DFT results

Formula & Symmetry & Case & Method & Remark & Result \\
\hline
Si(100)-(2×1):H with one H on each dimer atom & - & etch step (*Si)2(*SiH)SiH + HF(g) → (*Si)2SiHF + *SiH2 (HF breaking the Si-Si dimer bond), simulation cell with a 1.18 nm² cross-section parallel to the surface & r2SCAN+rVV10 & - & zero-point energy correction to the activation barrier, relative to the adsorbed state -0.08 eV; zero-point energy correction to the transition-state energy, relative to the separated reactants -0.03 eV; zero-point energy contribution to the adsorption energy prior to reaction 0.05 eV; ZPE correction to the reaction energy (separated reactants → product) 0.03 eV \\
adsorbed CHNH on Si-terminated NbSi$_2$(10$\bar{1}$2) & - & - & rev-vdW-DF2 & this method missed its lab check & formation energy relative to CH$_4$(g), NH$_3$(g) and H$_2$(g) 0.87 eV \\
splitting of chemisorbed CH$_3$NH$_2$ into adsorbed CH$_3$NH and a hydrogen adatom on Al-terminated RuAl(100) & - & - & rev-vdW-DF2 & this method missed its lab check & TS energy vs. gas-phase reactant -0.13 eV \\
Ta_Ru defect 4.2 Å beneath the CsCl-type RuSi(110) surface with mixed Ru/Si termination & - & - & RPBE on rescaled rev-vdW-DF2 geometries & the same calculation in rev-vdW-DF2 missed its lab check on pure metals & E$_f$(Ta_Ru) with respect to solid Ta and Ru 1.93 eV \\
SiH$_2$ on amorphous SiO$_2$ with 4.1 OH/nm² & - & coverage 0.69 per nm², reacted: its Si on 1 O and 1 Si, inserted into a surface bond, and in the surface 1 Si-O bond opened & r2SCAN+rVV10 & this method missed its lab check; one small patch, and a learned potential made the glass; the surface is metastable, as it has a lower form; other products may be lower & E$_{ads}$ for reactive adsorption from the gas phase (negative if exothermic) -3.19 eV \\
2H-tungsten diselenide & - & In dopant on a W site, each chemical potential set to the energy per atom of the pure element & HSE06 & a hybrid suits this metal reservoir poorly; not checked against measurements & formation energy with the Fermi level at midgap 4.10 eV; defect charge state q (E$_F$ at midgap) -1 e; formation energy (charge 0, Fermi level at VBM) 4.24 eV; formation energy (charge -1, Fermi level at VBM) 4.85 eV; formation energy (charge -2, Fermi level at VBM) 6.01 eV \\
amorphous InGaZnO4 of low density (5.53 g/cm³) & - & O atom (neighbours Ga at 1.88 Å (which has 4 O), Zn at 1.89 Å (3 O), Zn at 2.07 Å (5 O); 2.48 Å from the defect) with the most spin in its sphere at interstitial H (charge 0; as H on metal; nearest metals Zn at 1.7 Å, Zn at 1.8 Å, Ga at 3.1 Å, Zn at 3.4 Å and Ga at 3.6 Å) & HSE06 on r2SCAN geometries & a learned potential made the glass; the structure isn't a minimum in HSE06; this form is never the stable one in HSE06 & isotropic ¹⁷O hyperfine constant a$_{iso}$ -33.0 MHz; ¹⁷O hyperfine coupling A$_{xx}$ (smallest-magnitude principal value) 16.0 MHz; ¹⁷O hyperfine principal value (intermediate in magnitude) 18.0 MHz; largest-magnitude ¹⁷O A-tensor principal component -133 MHz \\
the gas-phase dissociative ionization e⁻ + ClCN → CN + Cl⁺ + 2 e⁻ & - & parent molecule: cyanogen chloride & ωB97M-V//ωB97X-D3(BJ) & unsure, as CCSD(T) disagrees & thermodynamic energy threshold E$_{thr}$ at 0 K 17.62 eV \\
lone Ti adatom on TiN(111) with O filling all the sites that the next N layer would occupy & - & - & r2SCAN+rVV10 & this method missed its lab check on barriers; an idealized termination & activation energy for adatom hopping along the easiest direction 1.150 eV \\
rhombohedral molybdenum disulphide & - & Ru at an interstitial site & HSE06 & a lower state may be missing; a charge may not be stable; this method missed its lab check & lowest stable charge state q -2 e \\
TiAlN$_2$ & I4$_1$/amd, no. 141 & vacancy-assisted Zn migration, ordered compound, not a random alloy, X_N–V_N pair (X = migrating atom) & optB86b-vdW on r2SCAN geometries & not checked against measurements; activation energies built on it missed their lab check & migration barrier in all three dimensions 3.32 eV; peak energy of the highest impurity–vacancy exchange step, measured from the most strongly bound impurity–vacancy pair 0.81 eV \\
the Σ25 (430)[001] symmetric tilt grain boundary in bcc Nb & - & - & LAK + Landauer transport & the same calculation in r2SCAN missed its lab check & area-specific resistance 0.487 fΩ m²; average electron reflection coefficient 47.4 %; Landauer G/A 0.9740 ×10¹⁵ S/m² \\
Ge & Fd-3m & As on Ge's site at the coherent twin boundary on (111), charge +1 & PBEsol on rescaled r2SCAN geometries (VASP) & not checked against measurements & segregation energy at the site closest to the fault plane (negative = bound) -0.035 eV \\
rutile SnO2 & P42/mnm & Cu on Sn's site, in its lowest form at each charge & HSEsol & not checked against measurements & relaxation volume in charge state +1 with the Fermi level at the valence band maximum -2.7 Å³; Ω$_{rel}$ for q = +1 with E$_F$ at the conduction-band minimum 5.9 Å³ \\
Mo((CH3)3CN)2(NH2) adsorbed on Mo/N-terminated β-Mo2N(001) & - & - & RPBE//rev-vdW-DF2 & the same calculation in rev-vdW-DF2 missed its lab check; the program warned about an electronic state & formation energy (reference phases: Mo(s), CH$_4$(g), NH$_3$(g), H$_2$(g)) 6.74 eV \\
the reaction Rh(cyclo[CCH2CH2CHCHCH2CH2CH])* → Rh* + cyclo[CCH2CH2CHCHCH2CH2CH]* on Rh(211) & - & - & harmonic transition-state theory on RPBE//rev-vdW-DF2 & DFT didn't follow the whole path; the saddle is mainly another motion than the bond's breaking & log10 of the forward rate constant in s⁻¹ at 200 °C -7.0; log10 of the forward rate constant in s⁻¹ at 300 °C -3.5; log10 of the forward rate constant in s⁻¹ at 400 °C -1.1; base-10 logarithm of the per-site reverse rate constant in s⁻¹ at 300 °C and unit coverages -0.2 \\
hydroxylated monoclinic HfO2(-111), with 2.3 terminal OH and 2.3 bridging OH per nm² & - & band of the O-H stretch of OH bonded to Hf (one mode per cell) at the reacting site before the step O-H* + SiMe3(NMe2) → O-SiMe3* + HNMe2, 1.3 nm² cell & r2SCAN+rVV10 & not checked against measurements & absolute IR intensity A per cell (E-field perpendicular to the surface) 13 km/mol \\
a Ga dangling bond (backed by three N) near the interface of SiO2 on the polar faces of GaN & - & 0.7 Å into the GaN from interface 1, the Ga face, (0001), of GaN against SiO2, total charge 0, reaction: Ga• + H2O → Ga-OH + H & r2SCAN+rVV10 + transition-state theory with a kT/h prefactor & one path at one site in one model; the released atom ends up bonded, not free; more than one step, with one saddle converged; not checked against measurements & log10 of the ZPE-corrected forward rate constant in s⁻¹ at 125 °C -6.1; log10 of the ZPE-corrected forward rate constant in s⁻¹ at 400 °C 1.9 \\
gas-phase reaction InH2(OiPr) → InH3 + Me2CO & - & - & CCSD(T)//PBE0-D3(BJ) & not checked against measurements & enthalpy of activation, ΔH‡, at T = 298 K for one step 99.8 kJ mol⁻¹ \\
intermediate in the aqueous cleavage of the Al-N bond of [Al(OH)3-NH2]⁻ (a cluster model of AlN in an alkali) by HCl & - & 3 further explicit waters, etchant at 1 mol/L, its parts already together, a path on which the metal first binds the new group; at this point: with the bond whole and a new group other than water on the metal & ωB97M-V/SMD//B3LYP-D4 & - & Al-N Wiberg bond order (bond to the leaving group) 0.34; IAO partial charge of the central Al 1.36 e; intrinsic atomic orbital (IAO) charge of the departing nitrogen -0.80 e; Al-Cl WBO (newly formed bond) 0.51 \\
gaseous RuS2⁺ & - & doublet, rearranged, cation of: ruthenium disulfide & ωB97X-D3(BJ) & - & harmonic frequency ω_1 (of 3 modes, lowest first) 291 cm-1; harmonic frequency ω_2 (of 3 modes, lowest first) 356 cm-1; harmonic frequency ω_3 (of 3 modes, lowest first) 715 cm-1 \\
gas-phase reaction LaH3 → LaH2 + H & - & - & PBE0-D3(BJ) & not checked against measurements & bond dissociation energy at 298 K (as an enthalpy) 278.9 kJ mol⁻¹; reaction entropy at 298 K and 1 bar 110 J/(mol K) \\
a-InGaZnO (In:Ga:Zn = 4:1:1) & - & Ga atom (bonded to 5 O; 3.84 Å from the defect) at an O vacancy holding two H (charge 0; as two H on metals; the missing O was bonded to 2 In, 1 Ga and 1 Zn; nearest metals Ga at 2.0 Å, In at 2.4 Å, Zn at 2.4 Å, In at 2.5 Å and In at 3.2 Å) & HSE06 on r2SCAN geometries & such values missed their lab check; a learned potential made the glass & ⁷¹Ga quadrupole coupling constant (C_Q) -17.0 MHz \\
amorphous In-Ga-Zn oxide (In:Ga:Zn = 2:2:1) & - & Ga atom (bonded to 5 O at 1.86 to 2.19 Å), defect-free, quenched sample 2 & LAK on r2SCAN geometries & such values missed their lab check; a learned potential made the glass; the sign means little, as η is near 1 & ⁷¹Ga quadrupole coupling constant (C_Q) 15.9 MHz \\